{"compound": "CsSr2Br4Cl", "space_group": "I4/mcm", "method": "DD-RSH-CAM with spin-orbit coupling", "calculated Eg [eV]": 7.45}
{"compound": "LiLu2RuO6", "space_group": "P21/c", "method": "r²SCAN", "mean atomic volume [Å³ per atom]": 10.9}
{"compound": "La2Rh3Ge5", "space_group": "Ibam", "system": "compare: mixture", "method": "LDA", "LDA equilibrium volume [Å³ per atom]": 17.97, "LDA formation energy [eV/atom]": -0.888}
{"compound": "KNaAs2Te2O12", "space_group": "P-3", "method": "r²SCAN+rVV10", "elastic shear modulus [GPa]": 41, "elastic modulus (E) [GPa]": 104}
{"compound": "CsSbCl6 (cesium hexachloroantimonate)", "space_group": "C2/c", "method": "PBE", "net spin moment [Bohr magnetons per atom]": 0.00}
{"compound": "Cs2LuAlO4", "space_group": "I-4", "method": "DD-RSH-CAM with spin-orbit coupling", "calculated Eg [eV]": 6.90}
{"compound": "CuMnSeI", "space_group": "P4/nmm", "method": "r²SCAN+rVV10", "calculated lowest direct bandgap [eV]": 1.72}
{"compound": "K2MnCl5", "space_group": "P4/mmm", "system": "transition: Néel", "method": "PBE force theorem, mean field", "mean-field T_N from force-theorem exchange parameters [K]": 461}
{"compound": "Lu3O4I", "space_group": "Cmcm", "method": "the Wannier-Mott model (on r²SCAN's masses and permittivity)", "Wannier-Mott exciton binding energy [eV]": 0.248, "exciton Bohr radius (Wannier-Mott model) [Å]": 6.7}
{"compound": "SrCrTeO6", "space_group": "P-421m", "method": "r²SCAN+U+rVV10", "mean atomic volume [Å³ per atom]": 14.6}
{"compound": "Mn2GeO6", "space_group": "P-421m", "method": "r²SCAN", "maximum local moment m_max [μ_B]": 2.44, "saturation magnetization [T]": 0.00, "energy by which FM order is favored over the best competing order [meV per magnetic atom]": -44}
{"compound": "CsRbPb2I6", "space_group": "Fm-3m", "method": "HSEsol", "calculated Eg [eV]": 1.67}
{"compound": "Cr2S2Cl", "space_group": "Pnma", "method": "r²SCAN", "net spin moment [Bohr magnetons per atom]": 0.00}
{"compound": "RbAu2As4", "space_group": "I4/mmm", "method": "r²SCAN+rVV10", "E_form [eV/atom]": -0.14}
{"compound": "MnPtO4", "space_group": "Fdd2", "method": "r²SCAN+U", "maximum local moment m_max [μ_B]": 2.64, "saturation magnetization [T]": 0.00, "energy by which FM order is favored over the best competing order [meV per magnetic atom]": -1}
{"compound": "CaCoSi", "space_group": "P4/nmm", "method": "r²SCAN", "E_form [eV/atom]": -0.48}
{"compound": "double perovskite LiSm2IrO6", "method": "r²SCAN", "remark": "4f moments left out", "maximum local moment m_max [μ_B]": 0.81, "saturation magnetization [T]": 0.00, "energy by which FM order is favored over the best competing order [meV per magnetic atom]": -6}
{"compound": "BaYMn4P4", "space_group": "P4/mmm", "method": "r²SCAN", "E_form [eV/atom]": -0.97}
{"compound": "Li4Rh2ZnPb", "space_group": "I-42d", "method": "r²SCAN", "mean atomic volume [Å³ per atom]": 14.6}
{"compound": "Mn3Co4AlC", "space_group": "Pmmm", "method": "r²SCAN", "net spin moment [Bohr magnetons per atom]": 1.49}
{"compound": "KSr2Tl", "space_group": "Fm-3m", "method": "r²SCAN", "net spin moment [Bohr magnetons per atom]": 0.00}
{"compound": "NaFeIr2O8", "space_group": "P2", "method": "r²SCAN+U", "maximum local moment m_max [μ_B]": 3.74, "saturation magnetization [T]": 0.00, "spin polarization ratio at the Fermi energy (absolute value) [%]": 0.0, "energy by which FM order is favored over the best competing order [meV per magnetic atom]": -34}
{"compound": "NaAu2Sn", "space_group": "Cmcm", "method": "r²SCAN", "mean atomic volume [Å³ per atom]": 22.0}
{"compound": "Sr2NiRhO6", "space_group": "Fm-3m", "method": "r²SCAN", "mean atomic volume [Å³ per atom]": 11.9}